[r²SCAN] Cd5HgSe4Te2 (space group P3m1), +3% [11-20] uniaxial strain (remark: without LO-TO splitting): highest zone-center phonon frequency = 190 cm⁻¹
[PET-MAD-S 1.6 (machine-learned potential)] HgAt (space group F-43m) (remark: without LO-TO splitting): highest zone-center phonon frequency = 50 cm⁻¹